{"compound": "ordered GaSe0.25S0.75", "space_group": "C2/m", "system": "freestanding sheet, N = 2 layers", "method": "r2SCAN+D3(BJ)", "energy of cleavage [J m⁻²]": 0.28}
{"compound": "ZrTe2", "space_group": "R-3m", "system": "sheet, 4 layers", "method": "rVV10", "energy of cleavage [J m⁻²]": 0.40}
{"compound": "Co2AsTe2", "space_group": "P63/mmc", "system": "freestanding sheet, N = 4 layers", "method": "r2SCAN+D3(BJ)", "energy of cleavage [J m⁻²]": 0.53}
{"compound": "Ca2HgI4", "space_group": "R-3m", "system": "freestanding sheet, 1-layer-thick film", "method": "r2SCAN+rVV10", "energy of cleavage [J m⁻²]": 0.18}
{"compound": "BiSF", "space_group": "P3m1", "system": "freestanding sheet, 1-layer-thick film", "method": "r2SCAN+D3(BJ)", "energy of cleavage [J m⁻²]": 0.41}
{"compound": "ZrMoS2Te2", "space_group": "Cm", "system": "freestanding sheet, N = 2 layers", "method": "rVV10", "energy of cleavage [J m⁻²]": 0.49}
{"compound": "PdP2S6", "space_group": "C2", "system": "freestanding sheet, N = 2 layers", "method": "r2SCAN+D3(BJ)", "energy of cleavage [J m⁻²]": 0.31}
{"compound": "Si2Te", "space_group": "Cmcm", "system": "freestanding sheet, 1-layer-thick film", "method": "rVV10", "energy of cleavage [J m⁻²]": 0.43}